Calculated properties

formula & space group & functional & average partial charge on cobalt by Bader partitioning [e] & average partial charge on carbon by Bader partitioning [e] & average partial charge on nitrogen by Bader partitioning [e] & average partial charge on hydrogen by Bader partitioning [e] & average partial charge on bromine by Bader partitioning [e] \\
\hline
C8H8Br2CoN4 & I4122 & r2SCAN+rVV10 & 1.25 & 0.55 & -1.34 & 0.13 & -0.67 \\